DFT results

formula; space group; system; method; Seebeck coefficient at 600 K and a carrier concentration of 1e+18 cm⁻³ [μV/K]; Seebeck coefficient at 600 K and a carrier concentration of 1e+19 cm⁻³ [μV/K]; Seebeck coefficient at 600 K and a carrier concentration of 1e+20 cm⁻³ [μV/K]; Seebeck coefficient at 600 K and a carrier concentration of 1e+21 cm⁻³ [μV/K]
Ca3Al3NbSi2O14; P321; electrons; HSE06 + spin-orbit coupling; -773; -575; -376; -176